| compound | system | theory | remark | result |
|---|---|---|---|---|
| hydroxylated monoclinic HfO2(-111) surface (2.3 terminal OH/nm², 2.3 bridging OH/nm²) | surface O atom (bonded to 3 Hf, and to Zr of the adsorbate; 1.4 Å below the adsorbate-free surface's top heavy atom) beside the adsorbed product of the step O-H* + O-Zr(C5H5)(NMe2)2* → (O)2Zr(C5H5)(NMe2)* + HNMe2 (earlier: ZrCp(NMe2)3 binds at O-H and loses NMe2 as HNMe2), surface concentration Γ = 0.76 nm⁻² | PBEsol ΔSCF on r2SCAN+rVV10 geometries | its lab check passed, but had no case like this; the product may have lower forms | binding energy E_b of the oxygen 1s level with respect to the vacuum level of the surface without adsorbates (calibrated to one measured line) 534.95 eV; O 1s chemical shift referenced to the substrate's own O 1s line -0.39 eV |
| am-SiO2 with a surface OH concentration of 4.1 per nm² | surface O atom (bonded to Si, and to Ti of the adsorbate; 0.5 Å below the adsorbate-free surface's top heavy atom; one of 2 alike) beside the adsorbed product of the step O-H* + O-TiI3* → (O)2TiI2* + HI (earlier: TiI4 binds at O-H and loses I as HI), surface concentration Γ = 0.69 nm⁻² | PBEsol ΔSCF on r2SCAN+rVV10 geometries | its lab check passed, but had no case like this; one small patch, and a learned potential made the glass; the surface is metastable, as it has a lower form; the product may have lower forms | binding energy E_b of the oxygen 1s level with respect to the vacuum level of the surface without adsorbates (calibrated to one measured line) 537.32 eV; O 1s chemical shift referenced to the substrate's own O 1s line -0.85 eV |
| hydroxylated monoclinic ZrO2(001) surface (7.5 bridging OH/nm²) | surface O atom (bonded to H and 2 Zr, and to Hf of the adsorbate; 0.2 Å above the adsorbate-free surface's top heavy atom) beside the adsorbed product of the step O-Hf(C5H5)(NMe2)2* + H2O → O-Hf(C5H5)(NMe2)(OH)* + HNMe2 (earlier: HfCp(NMe2)3 binds at O-H and loses NMe2 as HNMe2), surface concentration Γ = 0.93 nm⁻² | PBEsol ΔSCF on r2SCAN+rVV10 geometries | its lab check passed, but had no case like this; the product may have lower forms | binding energy E_b of the oxygen 1s level with respect to the vacuum level of the surface without adsorbates (calibrated to one measured line) 537.24 eV; O 1s chemical shift referenced to the substrate's own O 1s line 2.10 eV |
| hydroxyl-terminated α-Al2O3(0001) at a bridging OH coverage of 15.3 nm⁻² | surface O atom (bonded to H and 2 Al, and to Al of the adsorbate; donating 2 H bonds to O; 0.1 Å above the adsorbate-free surface's top heavy atom) beside intact adsorbed AlH3(NMe3), surface concentration Γ = 0.73 nm⁻² | r2SCAN ΔSCF on r2SCAN+rVV10 geometries | its lab check passed, but had no case like this | binding energy E_b of the oxygen 1s level with respect to the vacuum level of the surface without adsorbates (calibrated to one measured line) 536.21 eV; O 1s chemical shift referenced to the substrate's own O 1s line 1.97 eV; initial-state component of the O 1s binding energy shift with respect to the substrate line 1.53 eV; core-hole screening contribution to the O 1s BE shift relative to the substrate signal 0.44 eV |
| clean hexagonal La2O3(0001) | surface O atom (bonded to O and 4 La; 2.2 Å below the adsorbate-free surface's top heavy atom) beside reacted ClF3 (split into ClF (on La) and 2 × F (on La)), surface concentration Γ = 0.83 nm⁻² | HSE06 ΔSCF on r2SCAN+rVV10 geometries | its lab check passed, but had no case like this; other products may be lower; a little less sure, as it converged slowly | binding energy E_b of the oxygen 1s level with respect to the vacuum level of the surface without adsorbates (calibrated to one measured line) 536.24 eV |
| hydroxylated (001) surface of anatase TiO2 with 4.7 terminal OH groups per nm² | surface O atom (bonded to 2 Ti, and to Ti of the adsorbate; 1.1 Å below the adsorbate-free surface's top heavy atom) beside the adsorbed product of the step O-TiBr3* + H2O → O-TiBr2(OH)* + HBr (earlier: TiBr4 binds at O-H and loses Br as HBr), surface concentration Γ = 0.78 nm⁻² | HSE06 ΔSCF on r2SCAN+rVV10 geometries | its lab check passed, but had no case like this; the real surface's full reconstruction is left out; the product may have lower forms | binding energy E_b of the oxygen 1s level with respect to the vacuum level of the surface without adsorbates (calibrated to one measured line) 535.90 eV; O 1s chemical shift referenced to the substrate's own O 1s line 0.15 eV |
| fluorinated wurtzite ZnO(10-10), with 11.9 F per nm² | surface O atom (bonded to 2 Zn, and to Mo of the adsorbate; 1.8 Å below the adsorbate-free surface's top heavy atom) beside intact adsorbed MoO2Cl2, coverage 0.75 per nm² | r2SCAN ΔSCF on r2SCAN+rVV10 geometries | its lab check passed, but had no case like this; the surface is metastable, as it has a lower form; partly dissociated, with a bond stretched by over 18%; at best metastable, as a reacted form is lower; a bond of the surface opens | binding energy E_b of the oxygen 1s level with respect to the vacuum level of the surface without adsorbates (calibrated to one measured line) 537.43 eV; O 1s chemical shift referenced to the substrate's own O 1s line 0.26 eV; initial-state component of the O 1s binding energy shift with respect to the substrate line 0.19 eV; core-hole screening contribution to the O 1s BE shift relative to the substrate signal 0.07 eV |